DFT results

Task: estimate the r2SCAN+rVV10 result for Cu2CdSnSe3S (Cm).
Answer: volume 23.3 Å³ per atom

Task: estimate the r2SCAN meta-GGA result for Bi3Sn3Zr10 (P-62m).
Answer: volume 23.3 Å³ per atom